| crystal | space group | case | method | result |
|---|---|---|---|---|
| PtPdFe2 | P4mm | - | PET-OMat-S (machine-learned potential) | bulk modulus 167 GPa |
| rhombohedral ordered In$_{0.5}$Al$_{0.5}$N | R$\bar{3}$m, rhombohedral | +0.5% biaxial strain in the (0001) plane | GGA-PBEsol | lowest optical phonon at the zone centre (negative if imaginary) 183.4 cm⁻¹; mean electronic relative permittivity 7.410 |